DFT results

Cd in fcc Cu: grain-boundary diffusion, Σ9 (221)[1-10] symmetric tilt by RPBE (remark: the same calculation in r2SCAN missed its lab check) => excess energy of Cd on a substitutional site over the most favorable Cd configuration there 0.10 eV, energy of the Cd_Cu–V_Cu pair relative to the most stable Cd state there 0.00 eV, relative energy of the Cd interstitial or interstitialcy, referenced to the most stable Cd state there 0.83 eV